amorphous In-Ga-Zn oxide (In:Ga:Zn = 4:1:1), O atom (bonded to 4 In; 3.63 Å from the defect) at interstitial H (charge -1; as a hydroxyl; nearest metals In at 2.5 Å, Zn at 2.6 Å, In at 2.7 Å, In at 2.7 Å and In at 3.0 Å)
functional: r²SCAN
remark: such values missed their lab check; a learned potential made the glass; it may ionize in a larger cell; metals trap two of the electrons, and in HSE06 such forms are almost never as stable as charge +1; the sign means little, as η is near 1
¹⁷O quadrupole coupling constant (C_Q): 2.28 MHz
η_Q: 0.97